DFT results

We ran r²SCAN+rVV10 on the band of the Si-O stretch of OH bonded to Si (mixed with the bend of OH bonded to Si; motion of the slab's own bonds; the lower in wavenumber of 2 such; 2 modes per cell) at the reacting site after the step O-H* + MoOCl4 → O-MoOCl3* + HCl on alpha-cristobalite SiO2 (101) surface carrying 4.9 × 10¹⁴ single silanols/cm² (simulation cell of 1.6 nm²) (remark: the product may have lower forms; less sure, as it couples to atoms that were held) and found that its band composition (share of the assigned motion) is 47 %.

We ran r²SCAN+rVV10 on the band of the Ru-C stretch of CH bonded to two C and Ru (2 modes per cell) at the reacting site after the step N-H* + RuCp2 → N-Ru(C5H5)* + CpH on β-Si3N4(0001) with 6.0 NH2 and 6.0 NH per nm² (1.5 nm² cell) (remark: the product may have lower forms; less sure, as it couples to atoms that were held) and found that its band composition (share of the assigned motion) is 68 %.